Calculated properties

At the PET-OMat-S (machine-learned potential) level, GaB4As5 (Imm2) shows a formation energy per atom of 0.0 eV/atom.
According to LDA, AlC2SnTi4 (P-6m2, #187) has a calculated bandgap energy of 0.0 eV.
According to PBEsol+D3, AuMgRbTe2 (Cmme, #67) has a calculated bandgap energy of 2.0 eV.
According to PBEsol, Zn3STe2 (Imm2) (remark: without LO-TO splitting) has a highest optical phonon frequency at Γ of 302 cm-1.
According to LDA, neutral In_Ga (site 1 of 2) in AlAs4Ga2In (Pm, #6) (32-atom cell, μ_i = μ_i(pure element)) (remark: doubtful: it includes the strain energy of another functional's geometry) has an E_form of 0.1 eV.
According to LDA, a sheet of ZnIn2Se4 (P3m1) (2 layers) (remark: doubtful: the k-mesh, or the interpolation on it, may be too coarse) has an E_vac − E_F of 6.7 eV.
At the revTPSS level, O4SiSn (Pmmm, #47) shows a mean atomic volume of 10 Å3/atom.
At the r2SCAN level, an AlAs2Ga2N(010) slab (Cm, #8) (3.7 Å thick film) shows an EA of 3.4 eV.
According to MACE-MPA-0 (machine-learned potential), neutral V_In (next to 3 As and 1 Sb) in Al5As4In2Sb3 (Cm, #8) (42-atom cell, μ_i = μ_i(pure element)) has an E_form of 0.5 eV.
According to WC, AlV3 (Cmmm, #65) has an electronic DOS in a window of about ±0.2 eV centered on the Fermi energy of 1.262 states/eV per atom and an average Fermi velocity of 2.662 10⁵ m/s.
According to HSE06, a BaCuMg(101) slab (P4/nmm, #129) (7.8 Å thick film) (remark: doubtful: it includes the strain energy of another functional's geometry) has a surface formation energy of 0.6 J/m2.
According to HSE06+D3(BJ), Ga8S2Se3Te3 (Cm, #8) has a calculated largest energy gap near the Fermi level of 1.195 eV and a calculated energy gap between occupied and unoccupied states of 1.195 eV.